- LuMg4La3 [P4/mmm]: SevenNet-l3i5 (machine-learned potential) G_VRH 10.34 GPa, E_Hill 28.41 GPa, elastic stiffness constant C11 40.86 GPa, elastic stiffness constant C12 36.19 GPa, elastic stiffness constant C13 35.11 GPa, elastic stiffness constant C33 44.15 GPa
- Co5V4Sb5 [I-4]: PET-OMat-S (machine-learned potential) G_VRH 62.93 GPa, E_Hill 161.2 GPa, elastic stiffness constant C11 210.2 GPa, elastic stiffness constant C12 82.60 GPa, elastic stiffness constant C13 74.41 GPa, elastic stiffness constant C33 222.2 GPa
- Al4PdSc5 [P4/mmm], on the lattice of Sc5PdGa4: r²SCAN G_VRH 43.53 GPa, E_Hill 113.4 GPa, elastic stiffness constant C11 116.3 GPa, elastic stiffness constant C12 91.18 GPa, elastic stiffness constant C13 81.78 GPa, elastic stiffness constant C33 118.5 GPa
- K2TeAt6 [I4/m]: GGA-PBEsol G_VRH 4.78 GPa, E_Hill 12.96 GPa, elastic stiffness constant C11 25.60 GPa, elastic stiffness constant C12 8.44 GPa, elastic stiffness constant C13 10.44 GPa
- Ag3Ti [I4/mmm]: CHGNet 0.3.0 (machine-learned potential) G_VRH 33.81 GPa, E_Hill 92.56 GPa, elastic stiffness constant C11 140.9 GPa, elastic stiffness constant C12 110.5 GPa, elastic stiffness constant C13 101.1 GPa, elastic stiffness constant C33 150.0 GPa
- GeSb4Se7 [P-3m1]: r²SCAN+rVV10 G_VRH 24.43 GPa, E_Hill 60.47 GPa, elastic stiffness constant C11 96.74 GPa, elastic stiffness constant C12 26.31 GPa, elastic stiffness constant C13 21.35 GPa
- Pt3Co3MoTi [P-4m2]: PET-OMat-S (machine-learned potential) G_VRH 96.99 GPa, E_Hill 252.3 GPa, elastic stiffness constant C11 299.4 GPa, elastic stiffness constant C12 169.0 GPa, elastic stiffness constant C13 164.4 GPa, elastic stiffness constant C33 303.4 GPa
- ordered InAs0.25Sb0.75 [Pc]: PET-OMat-S (machine-learned potential) G_VRH 18.33 GPa, E_Hill 47.32 GPa, maximum zone-centre vibrational frequency of the computational cell 188.8 1/cm, energy relative to the ordered I-42m structure 2.048 meV/atom, Poisson's ratio (Hill) 0.291, Vickers hardness (empirical model) 2.767 GPa